{"compound": "amorphous ternary oxide containing indium and zinc in a mole ratio of 1 to 1", "system": "O atom (bonded to 1 In and 3 Zn at 1.93 to 2.29 Å), defect-free, quenched sample 5", "method": "HSE06 on r²SCAN geometries", "remark": "such values missed their lab check; a learned potential made the glass", "¹⁷O quadrupolar coupling constant C_Q [MHz]": -2.77}